First-principles data

Li2Cu2NCl (Immm) | r2SCAN | hole mass (harmonic mean over directions) 1.525 m_e
Ta3NbO10 (Amm2), +1.5% uniaxial strain along [100] | PBE (remark: doubtful) | hole mass (harmonic mean over directions) 7.134 m_e